Calculated properties

hexagonal GaCuHf (P6₃/mmc, #194); r²SCAN; bulk modulus 141 GPa
kesterite CZTSe; r²SCAN; modulus of rigidity (G) 27 GPa; modulus of elasticity 71 GPa
orthorhombic FeSr₂O₃ (Immm, #71); r²SCAN; modulus of rigidity (G) 58 GPa; modulus of elasticity 147 GPa
triclinic RhBe₇Cd₁₆O₂₄(010) surface (P1, #1); r²SCAN; surface formation energy 1.00 J/m^2
ZrAsS (Immm); HSE; computed electronic band gap 0.00 eV
orthorhombic RuMn₃(001) surface (Cmcm, #63); r²SCAN; surface formation energy 1.95 J/m^2
orthorhombic Zn₅Pr₆ (Immm, #71); r²SCAN (remark: 4f moments left out); magnetic moment 0.00 μ_B/atom
hexagonal TlZr₃C₂ (P6₃/mmc, #194); r²SCAN; magnetic moment 0.00 μ_B/atom